DFT results

crystal, space group, case, method, remark, result, experimental value
9R-zinc sulfide, -, "(11-20) slab, t_film = 7.5 Å", revTPSS, doubtful: it includes the strain energy of another functional's geometry, surface energy σ 0.4 J m-2, -
ZrPtGe, F-43m, "(110) slab, t_film = 8.7 Å", PBEsol, -, EA 4.0 eV, -
BaCdSbF, P4/nmm, "(100) slab, t_film = 4.6 Å", rev-vdW-DF2, -, EA 3.4 eV, -
lanthanum lutetium oxide (LaLuO3), Pnma, "(001) slab, t_film = 11.6 Å", PBE, -, EA 1.9 eV, -
PdTeSe, P3m1, "(11-20) slab, t_film = 9.7 Å", PBE, -, N(E) within ~0.2 eV of E_F 0.317 states/eV per atom, -
zirconia (ZrO2), Pca21, "(010) slab, t_film = 5.1 Å", MACE-MPA-0 (machine-learned potential), -, surface energy σ 1.2 J m-2, "ZrO2 (monoclinic, P21/c): mean surface energy = 3.4 J/m² (surface enthalpy, anhydrous surface, averaged over facets, calorimetry on nanoparticles)"
SnGe, Pmma, "(001) surface, 6.3 Å film, hydrogen-capped", r2SCAN, -, EA 4.3 eV, -
germanium disulfide (GeS2), -, "In on the Ge site in a sheet, with 25% indium", LAK, -, calculated width of the largest electronic gap close to E_F 1.958 eV; calculated energy gap between occupied and unoccupied states 0.000 eV, -
ordered In0.5Ga0.5N, Cm, "(010) slab, t_film = 6.8 Å", r2SCAN, -, EA 4.6 eV, -
zinc blende cadmium selenide, -, -, SevenNet-0 (machine-learned potential), -, Voigt–Reuss–Hill shear modulus 12.88 GPa; Hill Young's modulus E_H 35.28 GPa; elastic stiffness constant C11 55.57 GPa; elastic stiffness constant C12 39.67 GPa; elastic stiffness constant C44 17.81 GPa, "CdSe (F-43m): Young's modulus = 53 GPa (film, on GaSb (211)B substrate, nanoindentation); CdSe (P63mc): shear modulus = 15 GPa (polycrystal, 298 K)"
FeB-type titanium monosilicide, -, "(010) slab, t_film = 3.6 Å", PBE, -, WF 4.3 eV, -
Zr4C3N, Pm-3m, -, PBE, doubtful: it includes the strain energy of another functional's geometry, ΔE_mix vs. Fm-3m ZrN and Fm-3m ZrC -42.88 meV atom⁻¹, -
W4S5Se3, Pm, "In substituting for W (site 3 of 4), 12.5% In", PBE+D3(BJ), -, unit cell dimension a 5.642 Å; length of lattice vector b 3.258 Å; length of lattice vector c 12.33 Å; average of the 6 shortest interatomic distances from the doping site 2.611 Å; relative change in volume per atom 3.191 %, -
hexagonal CdH2O2, -, "isolated sheet, 3-layer", r²SCAN+rVV10, doubtful, m_h* (harmonic average over directions) 1.076 m_0, -
rutile tin dioxide, -, "(001) slab, t_film = 4.8 Å", HSE06@PBE, -, calculated E_g 2.0 eV, "bulk SnO2 (rutile, P42/mnm): band gap = 3.5 eV"
ordered SnS0.5Se0.5, R-3m, "(11-20) slab, t_film = 8.3 Å", optB88-vdW, -, EA 3.8 eV, -
Ba3Zn3As2TeO14, P321, -, PBE, -, ρ_calc 5.091 g/cc; nearest-neighbor distance averaged over all atoms 1.938 Å; unit cell dimension a 8.794 Å; length of lattice vector c 5.404 Å; average distance between As and its 4 nearest neighbours 1.726 Å, -
Fe2TaVO8, Amm2, -, PBE, -, average volume per atom 13 A^3/atom, -
TiRuO3, R3c, -, HSEsol, -, calculated E_g 1.3 eV, -
Ga6P5N, Cm, -, PBEsol, -, ρ_calc 4.395 g/cc; nearest-neighbor distance averaged over all atoms 2.119 Å; unit cell dimension a 6.424 Å; length of lattice vector b 11.18 Å; length of lattice vector c 6.521 Å; angle between the a and c axes of the conventional cell 108.7 °, -
YTh, P4/mmm, -, PET-MAD-S 1.6 (machine-learned potential), -, θ_D from elastic constants 170.0 K, -
chalcopyrite ZnGeP2, I-42d, "(110) surface, 5.8 Å film", HSE06@PBE, -, EA 5.0 eV, ZnGeP2 (I-42d): electron affinity = 3.5 eV
Li3Pb, Fm-3m, "neutral Li vacancy (next to 4 Li and 4 Pb), Pb-rich case, periodic cell with 32 atoms", MACE-MPA-0 (machine-learned potential), -, defect formation enthalpy ΔH_f 0.6 eV, -
SrB4S7, Pmn21, "K on the Sr site, site fraction 1/4", r²SCAN+rVV10, doubtful: it includes the strain energy of another functional's geometry, substitution energy E_sub 3.4 eV, -
monoclinic cobalt monogermanide, C2/m, "(100) slab, t_film = 11.4 Å", PBEsol, -, nearest-neighbor distance averaged over all atoms 2.341 Å; film thickness (nucleus to nucleus) 10.05 Å; minimum interatomic distance 2.276 Å, -
MoPBr, P63mc, "isolated sheet, 1 layer thick", LDA, doubtful, EA 6.0 eV, -
Mg3Zn2CdTe6, P31m, "(10-10) slab, t_film = 20.1 Å", r2SCAN, -, VBM depth below vacuum 5.8 eV, -
wurtzite InN, P63mc, "Pb substituting for In, 1 in 18", LDA, -, unit cell dimension a 3.515 Å; length of lattice vector c 5.693 Å; average of the 4 shortest interatomic distances from the doping site 2.200 Å; relative change in volume per atom 1.139 %, -
La3Au4Sn4, Immm, -, r²SCAN+SOC, -, N(E) within ~0.4 eV of E_F 0.274 states/eV per atom, -
hcp Ag, P63/mmc, "(0001) surface, 11.8 Å film", WC, -, surface energy σ 1.0 J m-2, "Ag (Fm-3m): mean surface energy = 1.1 J/m² (solid-vapour, at the melting point)"
Zr2CN, P-3m1, "B on the C site (site 2 of 2), site fraction 1/9", PBE, -, substitution energy E_sub 1.1 eV, -
fcc technetium, -, "substitutional Ru, site fraction 1/27", PBEsol, doubtful: it includes the strain energy of another functional's geometry, substitution energy E_sub 0.1 eV, -